DFT results

[DFT-PBEsol] rutile tin dioxide in P42/mnm, point defect Fe_Sn, charge +1, 3 unpaired electrons (remark: sensitive to a small gap between the defect's levels): stretching force constant between Fe and O (the 4 nearest O) = 4.0 eV/Å², stretching force constant between Fe and O (the 5th to 6th nearest O) = 2.0 eV/Å²